{"compound": "Zn1.167Ni1.833V2O8", "space_group": "Cmce, orthorhombic", "system": "substitutionally disordered alloy", "method": "r²SCAN+U", "average sphere-integrated spin moment magnitude per Ni atom [μ_B]": 1.68}
{"compound": "CaRh1.5V0.5O4", "space_group": "Pnma, orthorhombic", "system": "substitutionally disordered alloy", "method": "r²SCAN+U", "average sphere-integrated spin moment magnitude per V atom [μ_B]": 1.48}
{"compound": "Ru0.767Co0.233Ga", "space_group": "Pm-3m, cubic", "system": "substitutionally disordered alloy", "method": "r2SCAN meta-GGA", "average sphere-integrated spin moment magnitude per Co atom [μ_B]": 0.85, "average sphere-integrated spin moment magnitude per Ru atom [μ_B]": 0.07}
{"compound": "Cu2Zn0.75Mn0.25SiSe4", "space_group": "Pmn2_1, orthorhombic", "system": "substitutionally disordered alloy", "method": "r2SCAN meta-GGA", "average sphere-integrated spin moment magnitude per Mn atom [μ_B]": 4.25}
{"compound": "Ga1.5V0.5O3", "space_group": "R-3c, rhombohedral", "system": "substitutionally disordered alloy", "method": "r²SCAN+U", "average sphere-integrated spin moment magnitude per V atom [μ_B]": 1.51}
{"compound": "Cd0.5Fe0.5Pt", "space_group": "P4/mmm, tetragonal", "system": "substitutionally disordered alloy", "method": "r2SCAN meta-GGA", "average sphere-integrated spin moment magnitude per Fe atom [μ_B]": 3.37, "average sphere-integrated spin moment magnitude per Pt atom [μ_B]": 0.24}
{"compound": "CaMo0.25V0.75O3", "space_group": "Pnma, orthorhombic", "system": "substitutionally disordered alloy", "method": "r²SCAN+U", "average sphere-integrated spin moment magnitude per Mo atom [μ_B]": 0.75, "average sphere-integrated spin moment magnitude per V atom [μ_B]": 0.90}
{"compound": "Co2Mn0.75Ta0.25Al", "space_group": "Fm-3m", "system": "random alloy", "method": "r2SCAN meta-GGA", "average sphere-integrated spin moment magnitude per Co atom [μ_B]": 0.85, "average sphere-integrated spin moment magnitude per Mn atom [μ_B]": 3.06, "average sphere-integrated spin moment magnitude per Ta atom [μ_B]": 0.22, "average sphere-integrated spin moment magnitude per Al atom [μ_B]": 0.08}
{"compound": "Cr0.5Ti1.5GeC", "space_group": "P6_3/mmc, hexagonal", "system": "substitutionally disordered alloy", "method": "r2SCAN meta-GGA", "average sphere-integrated spin moment magnitude per Cr atom [μ_B]": 1.83, "average sphere-integrated spin moment magnitude per Ti atom [μ_B]": 0.05}
{"compound": "Ti0.5Hf0.5CuSn", "space_group": "P63mc", "system": "random alloy", "method": "r2SCAN meta-GGA", "average sphere-integrated spin moment magnitude per Ti atom [μ_B]": 0.43}
{"compound": "Nb0.381Sn0.619Se2", "space_group": "P-3m1, trigonal", "system": "substitutionally disordered alloy", "method": "r²SCAN+rVV10", "average sphere-integrated spin moment magnitude per Nb atom [μ_B]": 0.19}
{"compound": "Sr2Mo0.25Fe0.75O4", "space_group": "Immm, orthorhombic", "system": "substitutionally disordered alloy", "method": "r²SCAN+U", "average sphere-integrated spin moment magnitude per Fe atom [μ_B]": 3.72, "average sphere-integrated spin moment magnitude per O atom [μ_B]": 0.05}
{"compound": "Mn0.75Hf0.25B2", "space_group": "P6/mmm, hexagonal", "system": "substitutionally disordered alloy", "method": "r2SCAN meta-GGA", "average sphere-integrated spin moment magnitude per Mn atom [μ_B]": 3.10}
{"compound": "Ru0.5Ti0.5O2", "space_group": "P42/mnm", "system": "random alloy", "method": "r2SCAN meta-GGA", "average sphere-integrated spin moment magnitude per Ru atom [μ_B]": 0.96}
{"compound": "Ru0.5V0.5O2", "space_group": "Pmma, orthorhombic", "system": "substitutionally disordered alloy", "method": "r²SCAN+U", "average sphere-integrated spin moment magnitude per Ru atom [μ_B]": 0.93, "average sphere-integrated spin moment magnitude per V atom [μ_B]": 0.87}
{"compound": "Rh1.5V0.5O3", "space_group": "R-3c, rhombohedral", "system": "substitutionally disordered alloy", "method": "r²SCAN+U", "average sphere-integrated spin moment magnitude per V atom [μ_B]": 1.48}
{"compound": "Cr0.25W0.75", "space_group": "Im-3m, cubic", "system": "substitutionally disordered alloy", "method": "r2SCAN meta-GGA", "average sphere-integrated spin moment magnitude per Cr atom [μ_B]": 1.46, "average sphere-integrated spin moment magnitude per W atom [μ_B]": 0.24}
{"compound": "Mn0.5Nb0.5Rh", "space_group": "P4/mmm, tetragonal", "system": "substitutionally disordered alloy", "method": "r2SCAN meta-GGA", "average sphere-integrated spin moment magnitude per Mn atom [μ_B]": 3.93, "average sphere-integrated spin moment magnitude per Nb atom [μ_B]": 0.08, "average sphere-integrated spin moment magnitude per Rh atom [μ_B]": 0.11}
{"compound": "Lu0.375Gd0.625TaO4", "space_group": "P2/c", "system": "random alloy", "method": "r2SCAN meta-GGA", "average sphere-integrated spin moment magnitude per Gd atom [μ_B]": 6.87}
{"compound": "MnIr0.75Pt0.25", "space_group": "P4/mmm, tetragonal", "system": "substitutionally disordered alloy", "method": "r2SCAN meta-GGA", "average sphere-integrated spin moment magnitude per Mn atom [μ_B]": 3.59}
{"compound": "NbCr0.75Ni0.25P", "space_group": "Pnma, orthorhombic", "system": "substitutionally disordered alloy", "method": "r2SCAN meta-GGA", "average sphere-integrated spin moment magnitude per Nb atom [μ_B]": 0.10, "average sphere-integrated spin moment magnitude per Cr atom [μ_B]": 1.57, "average sphere-integrated spin moment magnitude per Ni atom [μ_B]": 0.09}
{"compound": "YGe0.5Ga0.5", "space_group": "Cmcm", "system": "random alloy", "method": "r2SCAN meta-GGA", "average sphere-integrated spin moment magnitude per Y atom [μ_B]": 0.06}
{"compound": "La3Ir0.75Nb0.25O7", "space_group": "Cmcm", "system": "random alloy", "method": "r2SCAN meta-GGA", "average sphere-integrated spin moment magnitude per Ir atom [μ_B]": 0.79, "average sphere-integrated spin moment magnitude per O atom [μ_B]": 0.06}
{"compound": "Cr0.25Fe0.75", "space_group": "Im-3m, cubic", "system": "substitutionally disordered alloy", "method": "r2SCAN meta-GGA", "remark": "One of its two starts of the spins gave no result, and may have been far lower, so its energies are only upper limits", "average sphere-integrated spin moment magnitude per Cr atom [μ_B]": 2.15, "average sphere-integrated spin moment magnitude per Fe atom [μ_B]": 2.70}
{"compound": "Cr0.381Hf0.619Se2", "space_group": "P-3m1, trigonal", "system": "substitutionally disordered alloy", "method": "r²SCAN+rVV10", "average sphere-integrated spin moment magnitude per Cr atom [μ_B]": 2.76, "average sphere-integrated spin moment magnitude per Se atom [μ_B]": 0.08}
{"compound": "YTi0.25V0.75O3", "space_group": "Pnma", "system": "random alloy", "method": "r²SCAN+U", "average sphere-integrated spin moment magnitude per Ti atom [μ_B]": 0.11, "average sphere-integrated spin moment magnitude per V atom [μ_B]": 1.70}
{"compound": "Mo0.75Nb0.25Se2", "space_group": "R3m", "system": "random alloy", "method": "r²SCAN+rVV10", "average sphere-integrated spin moment magnitude per Mo atom [μ_B]": 0.05, "average sphere-integrated spin moment magnitude per Nb atom [μ_B]": 0.12}
{"compound": "LaAl0.625Cu0.375O3", "space_group": "R-3c, rhombohedral", "system": "substitutionally disordered alloy", "method": "r2SCAN meta-GGA", "average sphere-integrated spin moment magnitude per Cu atom [μ_B]": 0.89, "average sphere-integrated spin moment magnitude per O atom [μ_B]": 0.05}
{"compound": "Y0.875Ca0.125VO3", "space_group": "Pnma, orthorhombic", "system": "substitutionally disordered alloy", "method": "r²SCAN+U", "average sphere-integrated spin moment magnitude per V atom [μ_B]": 1.42}
{"compound": "La2NiPt0.25Mn0.75O6", "space_group": "P2_1/c, monoclinic", "system": "substitutionally disordered alloy", "method": "r²SCAN+U", "average sphere-integrated spin moment magnitude per Ni atom [μ_B]": 1.65, "average sphere-integrated spin moment magnitude per Mn atom [μ_B]": 2.74, "average sphere-integrated spin moment magnitude per Pt atom [μ_B]": 0.06}
{"compound": "CaRh0.25V0.75O3", "space_group": "Pnma, orthorhombic", "system": "substitutionally disordered alloy", "method": "r²SCAN+U", "average sphere-integrated spin moment magnitude per V atom [μ_B]": 0.54}
{"compound": "Gd0.083Ga1.917O3", "space_group": "C2/m, monoclinic", "system": "substitutionally disordered alloy", "method": "r2SCAN meta-GGA", "average sphere-integrated spin moment magnitude per Gd atom [μ_B]": 6.80}